C$_{10}$H$_{7}$F$_{2}$N$_{3}$O (P$\bar{1}$) was studied in r2SCAN+rVV10, where its K$_{0}$ equals 14 GPa.